{"compound": "amorphous In-Ga-Zn-O (In:Ga:Zn = 3:1:2)", "system": "In atom (neighbours O at 2.03, 2.14, 2.15, 2.15 and 2.35 Å; nearest metal Zn at 3.01 Å; 2.36 Å from the defect) at an O vacancy (charge +2; the missing O was bonded to 3 In and 1 Zn; nearest metals In at 2.4 Å, In at 2.4 Å, In at 2.4 Å, Zn at 2.9 Å and In at 3.2 Å)", "method": "r²SCAN ΔSCF", "remark": "not checked against measurements; a learned potential made the glass; without the cell's charged background, about 0.2 eV higher per unit of positive charge", "In 3d binding energy relative to the average for indium in the defect-free film [eV]": 0.44}
{"compound": "Rh adatom on bare ZrN(100)", "method": "transition-state theory on rev-vdW-DF2 with r²SCAN+rVV10's prefactor", "remark": "the same calculation in r2SCAN+rVV10 missed its lab check on barriers; the program warned about an electronic state", "rate constant k_hop(25 °C) per path, easiest direction [s⁻¹]": 0.0087, "rate constant k_hop(100 °C) per path, easiest direction [s⁻¹]": 6.3, "rate constant k_hop(250 °C) per path, easiest direction [s⁻¹]": 11000, "rate constant k_hop(400 °C) per path, easiest direction [s⁻¹]": 740000}
{"compound": "the reaction Ta(NH3)F5* → TaF5* + NH3* on N-terminated ε-TaN(10-11)", "method": "harmonic transition-state theory on optB88-vdW//rev-vdW-DF2", "remark": "the same calculation in rev-vdW-DF2 missed its lab check on barriers; the barrier may be far too high, as the path may not begin at the reactant's lowest pose", "log10(kf/s⁻¹) at 200 °C": 0.5, "log10(kf/s⁻¹) at 300 °C": 2.9, "log10(kf/s⁻¹) at 400 °C": 4.6, "log10 of the reverse reaction rate per site in s⁻¹ at unit coverages and 300 °C": -1.9}
{"compound": "rutile (TiO2)", "system": "titanium-site tungsten, charge +1, spin 1/2, about D2h symmetry, nucleus: Ti with 6 O at 1.93 to 1.99 Å, 2.98 Å from the atom with the most spin, mean of 2 alike", "method": "DD-PBE0 on HSE06 geometries", "remark": "not checked against measurements", "⁴⁷Ti quadrupolar coupling constant [MHz]": -13.3}
{"compound": "Re2SbO6", "space_group": "#15", "system": "r2SCAN-relaxed structure, b < c < a", "method": "PBEsol", "average Fermi velocity [×10⁵ m/s]": 3.65}
{"compound": "amorphous In-Ga-Zn-O (In:Ga:Zn = 1:1:4)", "system": "O atom (neighbours Ga at 1.87 Å (which has 4 O), Zn at 1.92 Å (4 O), Zn at 2.05 Å (4 O), In at 2.27 Å (6 O); 3.22 Å from the defect) at interstitial H (charge -1; as H on metal; nearest metals Ga at 1.5 Å, In at 2.3 Å, Zn at 2.5 Å, Zn at 2.5 Å and Zn at 3.1 Å)", "method": "LAK on r²SCAN geometries", "remark": "such values missed their lab check; a learned potential made the glass; usually not the lowest form at this charge; includes a lasting rearrangement of the glass", "¹⁷O quadrupolar coupling constant C_Q [MHz]": 2.11, "EFG tensor asymmetry": 0.50}
{"compound": "one Ca atom on substrate-free monolayer 1H-WS2 with a W-centred vacancy including three of its first-shell S atoms (cut from the top face)", "system": "initial adsorption site, atom arriving from below", "method": "r²SCAN+rVV10", "remark": "this method missed its lab check", "z − z_mid, with z_mid the mid-plane of the sheet [angstrom]": -2.51}
{"compound": "F-loss channel forming WHF⁻ in DEA to gaseous WHF2", "method": "B2GP-PLYP-D3(BJ)//ωB97X-D3(BJ)", "remark": "not checked against measurements; a ground state's spin is unsure", "thermochemical onset at 0 K [eV]": 4.78}
{"compound": "amorphous InGaZnO4", "system": "Zn atom (neighbours O at 2.09, 2.11, 2.11 and 2.28 Å; H at 1.61 Å; nearest metal Zn at 2.75 Å; 1.61 Å from the defect) at interstitial H (charge -1; as H on metal; nearest metals Zn at 1.6 Å, Zn at 1.8 Å, In at 2.7 Å, In at 2.7 Å and Zn at 3.2 Å)", "method": "LAK ΔSCF on r²SCAN geometries", "remark": "not checked against measurements; a learned potential made the glass; usually not the lowest form at this charge; includes a lasting rearrangement of the glass; without the cell's charged background, about 0.2 eV higher per unit of positive charge", "Zn 2p binding energy relative to the average for zinc in the defect-free film [eV]": 0.15}
{"compound": "fluorite-type CoSi2", "system": "helium at an interstitial site, at the energy minimum of the migration path", "method": "PBEsol", "remark": "not checked against measurements", "Ω_rel [Å^3]": 3.4}
{"compound": "gas-phase reaction SiF(NH2)2⁻ → SiF(NH2) + NH2⁻", "method": "ωB97M-V//ωB97X-D3(BJ)", "remark": "not checked against measurements", "E_diss at 0 K [eV]": 2.90}
{"compound": "the gas-phase reaction GaCl3(CO) → GaCl3 + CO", "method": "a collision-limit estimate on CCSD(T)//PBE0-D3(BJ)", "remark": "not checked against measurements; at the collision or kT/h limit", "maximum possible log10 k∞ at 200 °C, k∞ in s⁻¹": 13.0}
{"compound": "gaseous SiHBrI2", "system": "name: bromodiiodosilane", "method": "ωB97M-V//ωB97X-D3(BJ)", "I 5p contribution to the orbital from which the electron is removed in vertical ionisation [%]": 97, "√⟨r²⟩ of the orbital emptied upon vertical ionization [angstrom]": 2.5}
{"compound": "one Ti atom on free-standing pristine monolayer 1H-MoS2", "system": "at the transition state for passing through", "method": "r²SCAN+rVV10", "sheet deformation energy [eV]": 7.41}
{"compound": "the gas-phase dissociation PbCl4⁻ → PbCl3⁻ + Cl", "method": "ωB97M-V//ωB97X-D3(BJ)", "remark": "not checked against measurements", "E_diss at 0 K [eV]": 1.48}
{"compound": "isolated Cu adatom on Cu(111) with 0.25 ML of Ge substituted into the surface layer", "method": "r²SCAN+rVV10", "remark": "the added element's arrangement is assumed", "shortest distance to an Cu atom at the most stable adsorption site [angstrom]": 2.36, "height h at the preferred adsorption site, above the top atom of the clean surface [angstrom]": 1.65, "Bader charge q in the most favorable site [e]": 0.08, "absolute value of the Hirshfeld-projected spin moment on the adatom, most stable site [μB]": 0.00}
{"compound": "GaN", "system": "nitrogen-site oxygen, under the most favourable growth conditions for the dopant, Δμ_O = -3.37 eV and Δμ_N = -1.13 eV relative to the elemental phases", "method": "r²SCAN with HSE06 band edges + a hydrogenic model with r²SCAN's band mass", "remark": "not checked against measurements", "defect formation energy at the valence band maximum (q = 0) [eV]": 1.33}
{"compound": "SiO adsorbed on Ru(10-11)", "method": "RPBE//rev-vdW-DF2", "remark": "the same calculation in rev-vdW-DF2 missed its lab check", "chemisorption or physisorption energy (negative if bound) [eV]": -2.77, "E_f [H2O(g)/SiH4(g)/H2(g) reference] [eV]": -1.41}
{"compound": "methylated amorphous SiO2 (a model of SiOCH), with 2.8 Si-CH3 and 1.4 OH per nm², carrying the product of O-H* + Ru(dmbd)(CO)3 → O-Ru(CO)3(dmbd·H)*", "system": "H2 adsorbed, 1.45 nm² of surface per supercell", "method": "r²SCAN+rVV10", "remark": "one patch of a glass that a learned potential made; the slab may have a lower form", "d_min(H_molecule–O_surface) [angstrom]": 2.68, "Bader charge of the adsorbate [e]": 0.00}
{"compound": "interstitial hydrogen in amorphous indium gallium zinc oxide (In:Ga:Zn = 3:2:1)", "method": "DD-PBE0", "remark": "a learned potential made the glass; the activation energy is too high, to judge by measurements", "standard deviation over samples of the long-range migration barrier from the deepest site, charge +1 [eV]": 0.17}
{"compound": "gaseous Zr(OiPr)3", "system": "name: triisopropoxozirconium", "method": "binary-encounter-Bethe (BEB) theory on Hartree-Fock orbitals with an ωB97M-V threshold", "remark": "not checked against measurements; Hartree-Fock's electronic state may differ from DFT's", "total electron-impact ionization cross section at 8 eV [Å²]": 0.559, "total electron-impact ionization cross section at 10 eV [Å²]": 1.01, "total electron-impact ionization cross section at 12 eV [Å²]": 1.55, "total electron-impact ionization cross section at 15 eV [Å²]": 3.87, "total electron-impact ionization cross section at 20 eV [Å²]": 10.5, "total electron-impact ionization cross section at 30 eV [Å²]": 20.8}
{"compound": "atomic Si adsorbed on Ni/Si-terminated NiSi(111) precovered with 7.8 O per nm²", "system": "1.16 nm² cell", "method": "r²SCAN+rVV10//rev-vdW-DF2", "remark": "the same calculation in rev-vdW-DF2 missed its lab check on clean surfaces; the surface itself rearranges; the layer rearranges into a lower form than its reference; the layer has a lower arrangement that the search missed; the search may have missed a lower arrangement of the layer", "formation energy relative to SiH4(g) and H2(g) [eV]": -1.04, "change in adsorption energy relative to the clean surface (positive = weaker binding) [eV]": -0.25}
{"compound": "gas-phase bond cleavage in CrO2H2⁻ yielding CrO2H + H⁻", "method": "ωB97M-V//ωB97X-D3(BJ)", "remark": "not checked against measurements; unsure, as CCSD(T) disagrees; the double hybrid and the other functionals disagree", "E_diss at 0 K [eV]": 4.73}
{"compound": "Al(N(CH3)2)2Br* → Al(N(CH3)2)Br* + N(CH3)2* on the Al-terminated Al3Ti(110) surface", "method": "optB88-vdW//rev-vdW-DF2", "remark": "the same calculation in rev-vdW-DF2 missed its lab check", "Ea from the adsorbed reactant [eV]": 0.86, "saddle-point energy with respect to the gaseous reactant [eV]": -2.03}
{"compound": "Ti(CH3)Cl3(ads) + AlI2(ads) → Ti(CH3)Cl2(ads) + AlClI2(ads) on Al-terminated γ-TiAl(110)", "method": "harmonic transition-state theory on RPBE//rev-vdW-DF2", "remark": "may include the slab's own magnetism", "base-10 logarithm of the per-site forward rate constant in s⁻¹ at 200 °C and unit coverages": 7.4, "base-10 logarithm of the per-site forward rate constant in s⁻¹ at 300 °C and unit coverages": 8.3, "base-10 logarithm of the per-site forward rate constant in s⁻¹ at 400 °C and unit coverages": 9.0, "log10 of the reverse reaction rate per site in s⁻¹ at unit coverages and 300 °C": 10.4}
{"compound": "interstitial hydrogen in amorphous indium gallium zinc oxide (In:Ga:Zn = 2:1:2)", "system": "N = 161 atoms, sample 3", "method": "DD-PBE0 + transition-state theory with r²SCAN prefactors", "remark": "a learned potential made the glass; the activation energy is too high, to judge by measurements", "log10 of the defect diffusion coefficient in cm²/s for charge state +1 at 100 °C": -15.9, "log10 of the defect diffusion coefficient in cm²/s for charge state +1 at 200 °C": -13.1, "log10 of the defect diffusion coefficient in cm²/s for charge state +1 at 300 °C": -11.2, "log10 of the defect diffusion coefficient in cm²/s for charge state +1 at 400 °C": -9.9}
{"compound": "bare Rh(111) surface", "system": "O atom (bonded to Ru, and to 2 Rh of the surface; one of 2 alike) of intact adsorbed RuO4, adsorbate coverage of 1.01 per nm²", "method": "PBEsol ΔSCF on r²SCAN+rVV10 geometries", "remark": "its lab check passed, but had no case like this; partly dissociated, with a bond stretched by over 18%; at best metastable, as a reacted form is lower", "O 1s binding energy (referenced to the Fermi level, calibrated to one measured line) [eV]": 529.94}
{"compound": "h-BN-like GaN with 8.33% Y substitution on the cation sublattice, layers constrained to be planar", "system": "epitaxial constraint: wurtzite-phase (0001), biaxial strain -2%, single quasirandom configuration, Ga44Y4N48", "method": "r²SCAN+rVV10", "V/N_cation [Å^3]": 24.28, "axial ratio": 1.765, "(σxx + σyy)/2 with z along the plane normal, tensile positive [GPa]": -17.9}
{"compound": "Pt3Bi2S2", "space_group": "I213", "system": "r2SCAN structure", "method": "PBEsol + Boltzmann transport with a constant mean free path", "remark": "the same calculation in r2SCAN missed its lab check", "ordinary Hall coefficient for ωcτ ≪ 1 at 295 K (RH < 0 for electrons) [×10⁻¹⁰ m³/C]": 2.00}
{"compound": "polar orthorhombic (Pca21) HfO2 with Gd on 12.5% of the cation sites and compensating vacancies on 3.12% of the O sites", "system": "(001) film at +2% biaxial strain, one quasi-random Hf28Gd4O62 cell, single domain, axis 1 the long one and 3 along the polarization as counted from fluorite", "method": "LDA", "remark": "not checked against measurements", "d33,f (clamped film, out-of-plane) [pm/V]": -4.61}
{"compound": "NH2- and NH-covered beta-phase Si3N4(0001) (6.0 and 6.0 per nm², respectively)", "system": "F atom (in F5H5HfN3W; bonded to W) of the adsorbed product of the step Hf-N-H* + WF6 → Hf-N-WF5* + HF (earlier: HfCl4 binds at N-H and loses Cl as HCl, then NH3 replaces the grafted group's Cl with NH2, releasing HCl (three times)), adsorbate coverage of 0.67 per nm²", "method": "PBEsol ΔSCF on r²SCAN+rVV10 geometries", "remark": "not checked against measurements; the product may have lower forms", "ΔEB(F 1s) relative to W-bonded F in WF6 gas [eV]": -5.68}
{"compound": "formation of MoO(OH)I3 from MoO2I2 and HI via gas-phase addition", "method": "ωB97M-V//ωB97X-D3(BJ)", "Eckart transmission coefficient for the highest-energy transition state at 100 °C": 2.7, "Eckart transmission coefficient for the highest-energy transition state at 200 °C": 1.8, "Eckart transmission coefficient for the highest-energy transition state at 300 °C": 1.5, "Eckart transmission coefficient for the highest-energy transition state at 400 °C": 1.3}